| crystal | case | functional | remark | result |
|---|---|---|---|---|
| a-SiO2 functionalized with OH at 4.1 groups/nm² | Si atom (in C2H7OSi; bonded to O and 2 C, and to O of the surface) of the adsorbed product of the step O-SiMe2(NMe2)* + H2O → O-SiMe2(OH)* + HNMe2 (earlier: SiMe2(NMe2)2 binds at O-H and loses NMe2 as HNMe2), at a coverage of 0.69/nm² | r2SCAN ΔSCF on r2SCAN+rVV10 geometries | not checked against measurements; one small patch, and a learned potential made the glass; the surface is metastable, as it has a lower form; the product may have lower forms | core-level Si 2p3/2 binding-energy shift (relative to Si bonded to 2 N and 2 C in gaseous SiMe2(NMe2)2) 1.48 eV; initial-state part of the Si 2p3/2 shift (relative to Si bonded to 2 N and 2 C in gaseous SiMe2(NMe2)2) 1.68 eV; final-state (screening) part of the Si 2p3/2 shift (relative to Si bonded to 2 N and 2 C in gaseous SiMe2(NMe2)2) -0.20 eV |
| hydroxylated α-Al2O3(0001), with 15.3 bridging OH per nm² | Si atom (in Cl5Si2; bonded to 2 Cl and Si, and to 3 O of the surface) of the adsorbed product of the step O-H* + Si2Cl6 → O-Si(SiCl3)Cl2* + HCl (SiCl3 = trichlorosilyl), coverage 0.73 per nm² | HSE06 ΔSCF on r2SCAN+rVV10 geometries | not checked against measurements; the product may have lower forms | core-level Si 2p3/2 binding-energy shift (relative to Si bonded to 3 Cl and Si in gaseous Si2Cl6) -2.86 eV |